Calculated properties

| compound | system | functional | distance between the bromine and chlorine atoms [Å] |
|---|---|---|---|
| gaseous BrCl | name: bromine monochloride | ωB97X-D3(BJ) | 2.129 |